{"compound": "CrZr₆Te₂", "space_group": "P6̄2m, No. 189", "method": "DFT-r2SCAN", "resistivity times mean free path along worst axis [×10⁻¹⁶ Ω m²]": 61.0}
{"compound": "AuRuHf₂", "space_group": "P4/mmm, No. 123", "method": "DFT-r2SCAN", "electrons per atom (filled shells, Hf 5d)": 3.0, "band centre from the Fermi level (filled shells, Hf 5d) [eV]": -2.91, "electrons per atom (filled shells, Ru 4d)": 7.4, "band centre from the Fermi level (filled shells, Ru 4d) [eV]": -3.00, "electrons per atom (filled shells, Au 5d)": 9.5, "band centre from the Fermi level (filled shells, Au 5d) [eV]": -5.43}
{"compound": "Sn₄GaPd₃Sr₂", "space_group": "P4̄m2, No. 115", "method": "DFT-r2SCAN", "interband ε2 (0.5 eV)": 81, "interband ε2 (0.75 eV)": 45, "interband ε2 (1 eV)": 32, "interband ε2 (1.25 eV)": 20, "interband ε2 (1.5 eV)": 18, "interband ε2 (2 eV)": 13}
{"compound": "InY₅Te₄", "space_group": "I4/m, No. 87", "method": "r²SCAN+rVV10", "mean Bader charge (Y) [e]": 1.65, "mean Bader charge (In) [e]": -2.08, "mean Bader charge (Te) [e]": -1.54}